Calculated properties

Within DFT (PBE), neutral Si on the Ge site (6-fold site) in rhombohedral GeSi<sub>2</sub>N<sub>4</sub> [R3m] (28-atom supercell, elemental reference states) is found to have a formation energy E<sub>f</sub> of -2.79 eV.

The (10-10) surface of trigonal Ti<sub>2</sub>HfN<sub>3</sub> [P-3m1] (5.4 Å slab) was studied in DFT (PBE), where its nearest-neighbor distance averaged over all atoms equals 1.959 angstrom, its vertical distance between the film's topmost and bottommost nuclei equals 4.178 angstrom and its minimum nearest-neighbour distance equals 1.919 angstrom.

Within PET-MAD-S 1.6 (machine-learned potential), the (11-20) surface of trigonal Al<sub>2</sub>CaSi<sub>2</sub> [P-3m1] (6.2 Å slab) is found to have a specific surface energy of 1.06 J/m^2.

tetragonal In<sub>2</sub>PN [P-4m2] was studied in DFT (PBE), where its density equals 5.472 g cm⁻³, its nearest-neighbor distance averaged over all atoms equals 2.326 angstrom, its P–neighbour distance averaged over the 4 closest atoms equals 2.518 angstrom and its N–neighbour distance averaged over the 4 closest atoms equals 2.262 angstrom.

orthorhombic GaIn<sub>2</sub>PAs<sub>2</sub> [Imm2] was studied in MACE-MPA-0 (machine-learned potential), where its Hill shear modulus equals 26.46 GPa, its Young's modulus (Voigt–Reuss–Hill average) equals 69.10 GPa, its Poisson's ratio (Voigt–Reuss–Hill average) equals 0.306, its empirically estimated Vickers hardness equals 3.996 GPa, its polycrystalline P-wave velocity equals 4.345 km s⁻¹ and its aggregate shear-wave velocity V<sub>S</sub> equals 2.299 km s⁻¹.

Within HSE03, tetragonal TiZr<sub>2</sub>SiO<sub>8</sub> [I-4m2] is found to have a calculated E<sub>gap</sub> of 4.93 eV.

rhombohedral TlF<sub>3</sub> (thallium trifluoride) [R-3c] was studied in DFT (PBE), where its density equals 6.222 g cm⁻³, its nearest-neighbor distance averaged over all atoms equals 2.200 angstrom, its cell parameter a equals 5.608 angstrom, its cell parameter along the c axis equals 15.37 angstrom and its Tl–neighbour distance averaged over the 6 closest atoms equals 2.200 angstrom. Experiment gives TlF3 (Pnma) a density of 8.65 g/cm³ (298 K).

Within DFT-LDA, the (11-20) surface of rhombohedral CdPb<sub>4</sub>STe<sub>4</sub> [R3m] (4.4 Å slab) is found to have a conduction band minimum below the vacuum level of 4.02 eV.

orthorhombic SrTiO<sub>3</sub> (STO) [Amm2] was studied in DFT (PBE), where its cell parameter a equals 3.930 angstrom, its b-axis length equals 5.592 angstrom, its cell parameter along the c axis equals 5.612 angstrom, its density equals 4.941 g cm⁻³, its nearest-neighbor distance averaged over all atoms equals 2.062 angstrom and its Sr–neighbour distance averaged over the 12 closest atoms equals 2.795 angstrom. Experiment gives SrTiO3 (tausonite, cubic perovskite, Pm-3m) a density of 5.12 g/cm³.

Within rVV10, a neutral Te vacancy (site 7 of 7) in GeBi3SbTe7 [P3m1] (36-atom cell, from the pure elements) (remark: doubtful) is found to have a formation energy E<sub>f</sub> of 1.65 eV.

A substitutional Bi impurity at the Se site in trigonal MoWS<sub>3</sub>Se [P3m1] (1 out of 4) was studied in PBE+D3(BJ), where its substitution energy E<sub>sub</sub> equals 2.10 eV.

Within DFT (PBEsol), the (11-20) surface of CrPtTe2 [P-3m1] (4.2 Å film) is found to have a net magnetic moment μ of 0.61 μB/atom.

The (010) surface of PdNiGeSi [Pmc21] (18.2 Å film) was studied in DFT (PBE), where its calculated E<sub>gap</sub> equals 0.00 eV.

A neutral Hf vacancy in AlB2-type hafnium diboride (in-plane strain: +1.6% biaxial, plane: (0001), cell size: 24 atoms, μ_Hf at the Hf-rich limit) was studied in LAK, where its formation energy E<sub>f</sub> equals 5.30 eV.

The (11-20) surface of rhombohedral InAlO<sub>3</sub> [R3c] (7.7 Å slab) was studied in HSE06@PBE, where its conduction band minimum below the vacuum level equals 4.45 eV.

A substitutional Na impurity at the Hf site (site 2 of 2) in orthorhombic NbTiHf<sub>2</sub>N<sub>4</sub> [Pmn2<sub>1</sub>] (25% Na substitution) was studied in DFT-LDA, where its density of states N(E) averaged over approximately E<sub>F</sub> ± 0.4 eV equals 0.279 states/eV per atom.

Within MACE-MPA-0+D3(BJ) (machine-learned potential), a substitutional Fe impurity at the Mo site (site 1 of 2) in trigonal Mo<sub>2</sub>W<sub>2</sub>S<sub>3</sub>Se<sub>5</sub> [P3m1] (1 out of 6) is found to have a substitution energy E<sub>sub</sub> of 2.04 eV.

Within DFT (PBE), the (100) surface of tetragonal Ca<sub>4</sub>AsSbO [I4mm] (6.8 Å slab) is found to have a work function Φ of 3.44 eV.

Within r2SCAN meta-GGA, Sn2SiGeO8 [Pmmm] is found to have a hole effective mass m<sub>h</sub>* harmonically averaged over directions of 1.738 m₀, a Hill shear modulus of 117.2 GPa, a Young's modulus (Voigt–Reuss–Hill average) of 301.5 GPa, a Poisson's ratio (Voigt–Reuss–Hill average) of 0.286, a polycrystalline P-wave velocity of 7.958 km s⁻¹ and an aggregate shear-wave velocity V<sub>S</sub> of 4.354 km s⁻¹.

The (100) surface of orthorhombic AlGaN<sub>2</sub> [Pmn2<sub>1</sub>] (9.5 Å slab) was studied in HSE06@PBE, where its calculated E<sub>gap</sub> equals 3.59 eV.

A sheet of monoclinic SnGeSb<sub>4</sub>Te<sub>8</sub> [P2/m] (2-layer) was studied in rev-vdW-DF2, where its calculated E<sub>gap</sub> equals 0.40 eV.

Within DFT (PBEsol), a substitutional Ge impurity at the As site in cristobalite-type boron arsenate (1 out of 5) is found to have a calculated maximum bandgap in the neighbourhood of the Fermi energy of 4.230 eV and a calculated energy gap between occupied and unoccupied states of 0.000 eV.

Within BLYP, the (11-20) surface of trigonal Al<sub>2</sub>NP [P3m1] (5.2 Å slab) is found to have a specific surface energy of 0.57 J/m^2.

Within HSE06@PBE, a sheet of CdI2-type magnesium iodide [P-3m1] (thickness 1 layer) is found to have a conduction band minimum below the vacuum level of 2.38 eV.